First-principles data

nickel oxide (space group No. 166), Li_Ni, sublattice concentration 1/14
functional: PBE+U
total magnetic moment per cell: 1 Bohr magnetons
largest on-site spin moment: 1.627 Bohr magnetons

Bi2Sb2S3Te3, P_S (next to 3 Sb) in a sheet, sublattice concentration 1/6
functional: PBE+D3(BJ)
remark: doubtful
total magnetic moment per cell: 0.383 Bohr magnetons
largest on-site spin moment: 0.040 Bohr magnetons

MoWSe3Te (space group No. 156), Sb_Te (next to 3 Mo), sublattice concentration 1/6
functional: PBE
remark: doubtful
total magnetic moment per cell: 0.239 Bohr magnetons
largest on-site spin moment: 0.051 Bohr magnetons

CsMnSb (space group P4/nmm), neutral Mn interstitial, 24-atom cell
functional: r2SCAN
total magnetic moment per cell: 3.008 Bohr magnetons
largest on-site spin moment: 4.155 Bohr magnetons

α-MgH2 (space group P42/mnm), neutral Mg vacancy, 48-atom cell
functional: PBEsol
total magnetic moment per cell: 1.999 Bohr magnetons
largest on-site spin moment: 0.156 Bohr magnetons

AlGaIn2O6 (space group No. 187), Cd_Ga, sublattice concentration 1/4
functional: PBE
total magnetic moment per cell: 0.986 Bohr magnetons
largest on-site spin moment: 0.180 Bohr magnetons

silicon carbide (space group No. 160), neutral V_Si, biaxial ε∥ = -1% on (111), 54 atoms/cell
functional: PBEsol
remark: doubtful: the moment doesn't fit the electron count, so bands are partly filled on this k-mesh
total magnetic moment per cell: 1.556 Bohr magnetons
largest on-site spin moment: 0.313 Bohr magnetons

GeC7 (space group No. 215), neutral H_i, 64 atoms per supercell
functional: LDA
total magnetic moment per cell: 1 Bohr magnetons
largest on-site spin moment: 0.328 Bohr magnetons

TiNbCo4 (space group F-43m), Al substituting for Co, 1 in 16
functional: r2SCAN+rVV10
remark: doubtful
total magnetic moment per cell: 18.5 Bohr magnetons

TiZrHf2O8 (space group No. 111), neutral V_Hf, 24 atoms per supercell
functional: PBE
total magnetic moment per cell: 4 Bohr magnetons

GeSi15 (space group No. 8), neutral V_Si (site 14 of 15), 48 atoms per supercell
functional: LAK
remark: doubtful: the moment doesn't fit the electron count, so bands are partly filled on this k-mesh
total magnetic moment per cell: 1 Bohr magnetons
largest on-site spin moment: 0.240 Bohr magnetons

Ag3LiO2 (space group No. 72), neutral V_Li, 24 atoms per supercell
functional: PBEsol
remark: doubtful
total magnetic moment per cell: 0.124 Bohr magnetons
largest on-site spin moment: 0.011 Bohr magnetons